compound & space group & theory & result \\
\hline
RbLiY$_{2}$S$_{4}$ & No. 166 & DFT-HSE06 & computed band gap 3.1 eV \\
Sr$_{3}$CrO$_{5}$ & No. 47 & r2SCAN+U & volume 14 Å³/atom \\